Zn8SeTe7 [Pmm2] by LDA → harmonic mean of the directional hole effective masses 0.178 m_e
cinnabar-type HgSe [P3221], +3.6% shear strain between [11-20] and [1-100] by LDA → harmonic mean of the directional hole effective masses 0.762 m_e, median of the energy distribution of optical transitions 3.156 eV [measured: unstrained HgSe (zinc blende, F-43m): hole mass = 0.78 m_e]
Mg2SnS4 [Cmc21, #36] by MVS (remark: doubtful) → harmonic mean of the directional hole effective masses 0.879 m_e
alpha-Li3N, under biaxial strain of +2.4% in the (0001) plane by LDA → harmonic mean of the directional hole effective masses 1.331 m_e
cadmoselite (CdSe), [0001], [11-20] shear strain component = +4.5% by r2SCAN → harmonic mean of the directional hole effective masses 0.278 m_e, strain energy per atom 2.345 meV per atom, shear stress 0.578 GPa [measured: unstrained CdSe (P63mc): hole mass = 0.6 m_e]
B8P6SbAs [Amm2, #38], ε_[001] = -1.2%, uniaxial by GFN1-xTB (tight binding) → harmonic mean of the directional hole effective masses 0.238 m_e, strain energy per atom 1.360 meV per atom, axial stress under uniaxial loading (tensile positive) -2.865 GPa
Ag2Bi2ZrO4Se2 [I4/mmm, #139], (001) biaxial strain, ε_∥ = +1.5%, ε_⊥ = 0 by mBJ → harmonic mean of the directional hole effective masses 0.781 m_e
KMgBiBr6 [P312], at 3 GPa by PBEsol (remark: doubtful) → harmonic mean of the directional hole effective masses 2.250 m_e
Rb2MgGeS4 [I-42m, #121] by PBEsol → harmonic mean of the directional hole effective masses 0.766 m_e, isotropic shear modulus μ (Hill approximation) 14.11 GPa, Young's modulus E in the Hill approximation 35.98 GPa, single-crystal elastic constant C11 48.59 GPa, single-crystal elastic constant C12 10.85 GPa
AuAlSe2 [R-3m, #166] by rev-vdW-DF2 (remark: doubtful) → harmonic mean of the directional hole effective masses 0.513 m_e
NaCl [R3m, #160], (11-20) biaxial strain, ε_∥ = +3%, ε_⊥ = 0 by PBEsol+D3 → harmonic mean of the directional hole effective masses 2.391 m_e
In2Al3N5 [C2/m, #12], under biaxial strain of +2% in the (001) plane by GLLB-SC → harmonic mean of the directional hole effective masses 0.772 m_e